Computed values

When Ti3Ni12Sb (space group P4/mmm) is calculated with r2SCAN, the formation energy is -0.36 eV per atom. When Ba2CrTaS6 (space group Fm-3m) is calculated with r2SCAN, the formation energy is -1.61 eV per atom. When MgNi3Al9 (space group C2/m) is calculated with r2SCAN, the formation energy is -0.33 eV per atom. When YSc6Hf2 (space group P-6m2) is calculated with r2SCAN, the formation energy is 0.07 eV per atom. We ran r2SCAN on Mo5FeRh6 (space group Immm) and found that its formation energy is -0.15 eV per atom. When HP-RbB3O5 is calculated with r2SCAN, the formation energy is -2.57 eV per atom. When C12H24Cl2CuMn2N4O8 (space group P-1) is calculated with r2SCAN+rVV10, the formation energy is -0.61 eV per atom. When La2IrSn8 (space group P4/mmm) is calculated with r2SCAN, the formation energy is -0.45 eV per atom. When Zr2N2Te (space group Immm) is calculated with r2SCAN, the formation energy is -1.63 eV per atom. When SrAg5Ga2 (space group Immm) is calculated with r2SCAN, the formation energy is -0.15 eV per atom. We ran r2SCAN+rVV10 on CeIBr3 (space group C2/m) and found that its formation energy is -1.62 eV per atom. We ran r2SCAN on Y2Pd5Cu (space group Pbam) and found that its formation energy is -0.81 eV per atom. When Co3Ni12Ir (space group P4/mmm) is calculated with r2SCAN, the formation energy is 0.02 eV per atom. We ran r2SCAN on Sr2Rh4AuSn3 (space group P-4m2) and found that its formation energy is -0.59 eV per atom. We ran r2SCAN+rVV10 on C16H11ClN2O4 (space group P-1) and found that its formation energy is -0.15 eV per atom. When Ca3ZnGa3 (space group C2/m) is calculated with r2SCAN, the formation energy is -0.50 eV per atom. When Ta3Fe8Al (space group P3m1) is calculated with r2SCAN, the formation energy is -0.11 eV per atom. When Zr6AlTe2 (space group P-62m) is calculated with r2SCAN, the formation energy is -0.63 eV per atom. We ran r2SCAN on BaAgGaGe2 (space group I-4m2) and found that its formation energy is -0.39 eV per atom. When Ba2CaLaTe4 (space group P2/m) is calculated with r2SCAN+rVV10, the formation energy is -1.97 eV per atom. When Sr3Pd2Au2Si4 (space group Immm) is calculated with r2SCAN, the formation energy is -0.75 eV per atom. We ran r2SCAN on MnPd8Ge2 (space group Cm) and found that its formation energy is -0.39 eV per atom. When GdTmAg2O4 (space group P-3m1) is calculated with r2SCAN, the formation energy is -2.47 eV per atom. When HfZrCo4B4 (space group P4/mmm) is calculated with r2SCAN, the formation energy is -0.62 eV per atom. When Ca6As2PN (space group P2_1/c) is calculated with r2SCAN+rVV10, the formation energy is -1.29 eV per atom. When WPd4Cu (space group Pmmm) is calculated with r2SCAN, the formation energy is -0.06 eV per atom. We ran r2SCAN+rVV10 on Rb3FeSe4 (space group C2) and found that its formation energy is -0.96 eV per atom. When MnScN2 (space group C2/m) is calculated with r2SCAN, the formation energy is -1.30 eV per atom. We ran r2SCAN on ZrNiAl-type ErPdAl and found that its formation energy is -0.93 eV per atom. We ran r2SCAN on Th3PuO8 (space group R-3m) and found that its formation energy is -4.03 eV per atom. When Ag3SbBr2F6 (space group C2/m) is calculated with r2SCAN, the formation energy is -1.63 eV per atom. When As2Te2S (space group P-1) is calculated with r2SCAN+rVV10, the formation energy is -0.01 eV per atom.